DFT results

Ir<sub>3</sub>Co<sub>13</sub> [Cmm2] by MACE-MPA-0 (machine-learned potential) → lowest zone-center optical phonon frequency (negative if imaginary) 82.98 cm^-1
TiNbMn4 [F-43m] by PBEsol → density of states N(E) averaged over approximately E<sub>F</sub> ± 0.2 eV 1.416 states/eV per atom, degree of spin polarisation around E<sub>F</sub> -0.34 %, maximum site-projected spin moment 0.547 μB
AlVO<sub>4</sub> [Cmcm] by TASK (remark: doubtful) → conduction-band effective mass 2.63 m_e
Ti<sub>3</sub>W [Immm] by PET-OMat-S (machine-learned potential) → E<sub>f</sub> 0.02 eV per atom
GaAlBP<sub>3</sub> [Imm2] by MACE-MPA-0 (machine-learned potential) → lowest zone-center optical phonon frequency (negative if imaginary) 100.7 cm^-1
CdGaAsSe [R3m] by PET-OMat-S (machine-learned potential) → C<sub>44</sub> 22.18 GPa, VRH Poisson's ratio 0.286, longitudinal sound speed in the polycrystalline material 3.967 km/s, isotropic aggregate V<sub>S</sub> 2.173 km/s, elastic Debye temperature θ<sub>D</sub> 241.5 K
TiTaNb [P3m1] by RPA@r²SCAN (remark: doubtful: it includes the strain energy of another functional's geometry) → E<sub>f</sub> 0.05 eV per atom
Ba<sub>3</sub>Mg<sub>2</sub>Cu<sub>2</sub>Bi<sub>4</sub> [P-3m1], (0001) in-plane biaxial strain of -1% by B1WC → calculated lowest direct band-gap energy E<sub>dir</sub> 0.654 eV